Computed values

| compound | theory | remark | result |
|---|---|---|---|
| ZnTe:Li (N_Li = 10^17.65 cm⁻³, T_growth = 680 °C, anion share = 1) | VASP (PBEsol) | - | log₁₀ of the free-hole density nh in cm⁻³ 18.75; acceptor ionization energy EA 0.0447 eV; log10 of the solubility limit in cm⁻³ 20.50; dopant supersaturation -0.748 eV |
| GaAs:Zn (N_Zn = 10^19.12 cm⁻³, T_growth = 1000 °C, anion share = 0.42) | Our DFT code (r2SCAN) | - | log₁₀ of the free-hole density nh in cm⁻³ 19.12; common logarithm of the compensating charge per cubic centimetre 13.26; log10 of the solubility limit in cm⁻³ 20.72; dopant supersaturation -0.917 eV |
| MoS₂:Nb (N_Nb = 10^19 cm⁻³, T_growth = 1100 °C, anion share = 0.85) | VASP (PBEsol with hybrid band edges) | - | log₁₀ of the free-hole density nh in cm⁻³ 17.83; acceptor ionization energy EA 0.177 eV; log10 of the solubility limit in cm⁻³ 20.52; dopant supersaturation -0.954 eV |
| 4H-SiC crystal grown in hydrogen (10^−1 bar, 2200 °C, anion share 1) with Al incorporated at 10^17.8 cm⁻³ | Our DFT code (r2SCAN) | hydrogen from H2 or its compound with the anion, whichever gives it the lower chemical potential | log₁₀ of the free-hole density nh in cm⁻³ 17.31; common logarithm of the compensating charge per cubic centimetre 13.86; log10 of the solubility limit in cm⁻³ 20.65; dopant supersaturation -2.09 eV |
| WS₂:Nb (N_Nb = 10^20.3 cm⁻³, T_growth = 1100 °C, anion share = 0.85) | HSE06 defect energies with mass action | - | log₁₀ of the free-hole density nh in cm⁻³ 19.64; dopant supersaturation -0.356 eV |
| SnS:Na (N_Na = 10^17.5 cm⁻³, T_growth = 700 °C, anion share = 1) | Our DFT code (r2SCAN) | - | log₁₀ of the free-hole density nh in cm⁻³ 20.41; common logarithm of the compensating charge per cubic centimetre 15.05; dopant supersaturation -0.760 eV |
| Ge:Ga (N_Ga = 10^20.15 cm⁻³, T_growth = 780 °C) | HSE (25% exact exchange in Si, 33% in Ge) defect energies in mass action | - | log₁₀ of the free-hole density nh in cm⁻³ 20.15; log10 of the solubility limit in cm⁻³ 20.63; dopant supersaturation -0.328 eV |
| SnSe (dopant: Ag, doping density: 10^19.6/cm³, growth: 500 °C at anion share 1) | Our DFT code (r2SCAN) | - | log₁₀ of the free-hole density nh in cm⁻³ 20.05; acceptor ionization energy EA 0.000865 eV; common logarithm of the compensating charge per cubic centimetre 14.87; dopant supersaturation -0.0272 eV |
| WS2, doped with 10^19.7 cm⁻³ P, grown at 900 °C with anion share 0.6 | VASP (PBEsol with hybrid band edges) | - | log₁₀ of the free-hole density nh in cm⁻³ 18.01; acceptor ionization energy EA 0.246 eV; dopant supersaturation 0.597 eV |
| AlSb:Be (N_Be = 10^19.9 cm⁻³, T_growth = 900 °C, anion share = 0.7) | VASP (PBEsol with hybrid band edges) | - | log₁₀ of the free-hole density nh in cm⁻³ 19.89; dopant supersaturation 0.210 eV |
| GaAs:Be (N_Be = 10^18.85 cm⁻³, T_growth = 900 °C, anion share = 0.78) | VASP (PBEsol) | - | log₁₀ of the free-hole density nh in cm⁻³ 18.85; acceptor ionization energy EA 0.0202 eV; dopant supersaturation -1.01 eV |
| Si:Ga (N_Ga = 10^19.9 cm⁻³, T_growth = 900 °C) | VASP (PBEsol) | - | log₁₀ of the free-hole density nh in cm⁻³ 19.90; acceptor ionization energy EA 0.0362 eV; log10 of the solubility limit in cm⁻³ 19.88; dopant supersaturation 0.00742 eV |
| GaSb, doped with 10^19.3 cm⁻³ Zn, grown at 600 °C with anion share 0.85 and 10^−1 bar of hydrogen, annealed at 400 °C | VASP (PBEsol with hybrid band edges) | - | log₁₀ of the free-hole density nh in cm⁻³ 19.30; log10 of the solubility limit in cm⁻³ 20.36; dopant supersaturation -0.498 eV |
| BP:Be (N_Be = 10^20.03 cm⁻³, T_growth = 1100 °C, anion share = 0.5) | VASP (PBEsol) | - | log₁₀ of the free-hole density nh in cm⁻³ 20.03; acceptor ionization energy EA 0.0710 eV; log10 of the solubility limit in cm⁻³ 19.55; dopant supersaturation 0.255 eV |
| hexagonal 4H-SiC grown at T = 2200 °C (anion share 1) and doped to 10^18.8 cm⁻³ with aluminum and to 10^19.8 cm⁻³ with germanium | VASP (PBEsol with hybrid band edges) | - | log₁₀ of the free-hole density nh in cm⁻³ 16.59; acceptor ionization energy EA 0.354 eV; dopant supersaturation -0.493 eV |
| Ga-doped 4H-SiC (N_Ga = 10^18.6 cm⁻³, T_growth = 1600 °C, anion share = 1) | VASP (PBEsol with hybrid band edges) | - | log₁₀ of the free-hole density nh in cm⁻³ 15.42; common logarithm of the compensating charge per cubic centimetre 14.98; dopant supersaturation 0.179 eV |
| magnesium-doped GaAs with a dopant concentration of 10^18.3 cm⁻³, annealed at 550 °C after growth at 720 °C, an anion share of 0.75 and a hydrogen partial pressure of 10^−1 bar | VASP (PBEsol) | - | log₁₀ of the free-hole density nh in cm⁻³ 18.30; acceptor ionization energy EA 0.0202 eV; common logarithm of the compensating charge per cubic centimetre 14.55; dopant supersaturation -0.384 eV |
| WSe2, doped with 10^20.7 cm⁻³ Ta, grown at 1100 °C with anion share 0.35 and 10^0 bar of hydrogen | VASP (PBEsol with hybrid band edges) | - | log₁₀ of the free-hole density nh in cm⁻³ 20.66; acceptor ionization energy EA 0.158 eV; log10 of the solubility limit in cm⁻³ 20.92; dopant supersaturation -0.120 eV |
| CuGaSe2, doped with 10^20.25 cm⁻³ Be, grown at 950 °C with anion share 1 and copper share 1 | VASP (PBEsol with hybrid band edges) | - | log₁₀ of the free-hole density nh in cm⁻³ 18.55; common logarithm of the compensating charge per cubic centimetre 20.59; dopant supersaturation -0.197 eV |
| GaP, doped with 10^17.75 cm⁻³ C, grown at 1000 °C with anion share 0 and 10^−2 bar of hydrogen, annealed at 500 °C | VASP (PBEsol) | - | log₁₀ of the free-hole density nh in cm⁻³ 17.68; acceptor ionization energy EA 0.0392 eV; common logarithm of the compensating charge per cubic centimetre 12.58; dopant supersaturation 0.295 eV |
| BAs:Be (N_Be = 10^20.4 cm⁻³, T_growth = 725 °C, anion share = 0.6) | VASP (PBEsol) | - | log₁₀ of the free-hole density nh in cm⁻³ 20.40; acceptor ionization energy EA 0.0454 eV; common logarithm of the compensating charge per cubic centimetre 13.09; dopant supersaturation 0.421 eV |
| GaAs–AlAs alloy (25% AlAs) with zinc and tellurium doping levels of 10^18.6 and 10^17.55 cm⁻³, respectively, grown at 400 °C (anion share 1, hydrogen pressure 10^−1 bar) and post-annealed at 400 °C | VASP (PBEsol) | - | log₁₀ of the free-hole density nh in cm⁻³ 18.47; common logarithm of the compensating charge per cubic centimetre 17.21; log10 of the solubility limit in cm⁻³ 19.86; dopant supersaturation -0.147 eV |
| GaP, doped with 10^17 cm⁻³ Mg, grown at 900 °C with anion share 0 | VASP (PBEsol) | - | log₁₀ of the free-hole density nh in cm⁻³ 16.98; dopant supersaturation -0.518 eV |
| Ge with 5% Si, doped with 10^20.11 cm⁻³ Ga, grown at 650 °C | VASP (PBEsol with hybrid band edges) | - | log₁₀ of the free-hole density nh in cm⁻³ 20.11; common logarithm of the compensating charge per cubic centimetre 13.49; dopant supersaturation -0.169 eV |
| GaSe, doped with 10^15.3 cm⁻³ N, grown at 600 °C with anion share 0 | Our DFT code (r2SCAN) | - | log₁₀ of the free-hole density nh in cm⁻³ 14.86; acceptor ionization energy EA 0.236 eV; common logarithm of the compensating charge per cubic centimetre 14.24; log10 of the solubility limit in cm⁻³ 12.97; dopant supersaturation 0.409 eV |
| magnesium-doped AlAs containing 40 mol% GaAs, with a dopant concentration of 10^19.45 cm⁻³, after growth in 10^−1 bar of hydrogen at 900 °C and anion share 0.66 followed by annealing at 450 °C | VASP (PBEsol) | - | log₁₀ of the free-hole density nh in cm⁻³ 19.45; common logarithm of the compensating charge per cubic centimetre 15.83; log10 of the solubility limit in cm⁻³ 19.56; dopant supersaturation -0.0446 eV |
| Zn-doped (10^16.2 cm⁻³) GaAs alloyed with 10% GaP and grown at 800 °C with an anion share of 0.9 | Our DFT code (r2SCAN) | - | log₁₀ of the free-hole density nh in cm⁻³ 16.16; common logarithm of the compensating charge per cubic centimetre 15.09; log10 of the solubility limit in cm⁻³ 20.63; dopant supersaturation -1.36 eV |
| Ge, doped with 10^20.12 cm⁻³ B and 10^19.1 cm⁻³ Sb, grown at 800 °C | VASP (PBEsol) | - | log₁₀ of the free-hole density nh in cm⁻³ 20.08; common logarithm of the compensating charge per cubic centimetre 18.89; log10 of the solubility limit in cm⁻³ 19.54; dopant supersaturation 0.229 eV |
| (Sb, Cl)-codoped CdTe (10^20.2 and 10^17 cm⁻³, respectively) grown at 400 °C, an anion share of 0.3 and a hydrogen partial pressure of 10^0 bar | VASP (PBEsol) | - | log₁₀ of the free-hole density nh in cm⁻³ 19.98; common logarithm of the compensating charge per cubic centimetre 19.49; dopant supersaturation 0.725 eV |
| Ge-doped (10^16.6 cm⁻³) GaSb alloyed with 33% AlSb and grown at 700 °C with an anion share of 0.5 | VASP (PBEsol with hybrid band edges) | - | log₁₀ of the free-hole density nh in cm⁻³ 16.84; log10 of the solubility limit in cm⁻³ 20.26; dopant supersaturation -1.04 eV |
| P-doped (10^18.5 cm⁻³) CdTe alloyed with 20% CdSe and grown at 1000 °C with an anion share of 0.3 | HSE (33% exchange) defect energies with mass action | - | log₁₀ of the free-hole density nh in cm⁻³ 17.41; common logarithm of the compensating charge per cubic centimetre 17.85; log10 of the solubility limit in cm⁻³ 18.61; dopant supersaturation -0.0460 eV |
| Cu₂O doped to 10^15 atoms/cm³ with nitrogen and to 10^20.7 atoms/cm³ with silver (grown at 1100 °C, anion share 0) | Our DFT code (r2SCAN) | - | log₁₀ of the free-hole density nh in cm⁻³ 20.53; acceptor ionization energy EA 0.160 eV; common logarithm of the compensating charge per cubic centimetre 17.32; dopant supersaturation -0.00447 eV |